We ran MACE-MPA-0 (machine-learned potential) on orthorhombic Mo2WTaSi8 (space group Pmmm) and found that its shear modulus (Hill average) is 174.9 GPa, its Young's modulus (Hill average) is 425.1 GPa and its Poisson's ratio (Hill average) is 0.215.
We ran non-SCC DFTB (tight binding) on the hexagonal SiC(10-10) surface (space group P63/mmc) (slab thickness = 7.5 Å) and found that its surface energy is 1.45 J/m2. As measured, SiC (hexagonal, P63mc) has a mean surface energy of 3 J/m².